DFT results

- RuCo3Si4 (R3), neutral Co-on-Ru antisite, 32-atom cell: PBEsol average displacement of first-nearest-neighbor atoms away from the defect site -0.045 angstrom, max. displacement of host atoms 0.075 angstrom
- FeAsS (P21/c): PBE calculated minimum vertical band gap 0.960 eV [measured: band gap = 0.78 eV]
- CoNi2, (0001) slab, about 12 Å thick ({111} on the underlying cubic axes): optB88-vdW net spin moment 0.99 μB per atom
- low quartz (SiO2), (0001) facet, 9.2 Å film: PBEsol CBM depth below vacuum 4.82 eV [measured: SiO2 (phase not stated): electron affinity = 0.9 eV]